First-principles data

Crystal & Symmetry & Functional & Remark & Enthalpy of mixing ΔH$_{mix}$ from the Cc end members InAlSe$_{2}$ and InGaSe$_{2}$ [meV/atom] \\
\hline
In2AlGaSe4 & P1 & DFT-HSE06 & doubtful: it includes the strain energy of another functional's geometry & 1.615 \\